DFT results

Compound, Space group, Case, Theory, Remark, Result
BaNb8O14, Pbam, "neutral V_Ba center, barium chemical potential at its upper limit", r2SCAN, -, defect formation energy without geometry optimisation 6.50 eV; net moment change 1.9 Bohr magnetons
Ti2CN, P4/mmm, "neutral N vacancy, N-rich", r2SCAN, -, formation energy 3.05 eV
(010) PrB3O6 surface, C2/c, "2 B termination above 2 O, from the bulk band edges", HSE06, 4f levels left out, ionization potential 8.34 eV
ZrCo6Ge6, P6/mmm, "neutral V_Zr center, zirconium chemical potential at its upper limit", r2SCAN, -, formation energy 1.60 eV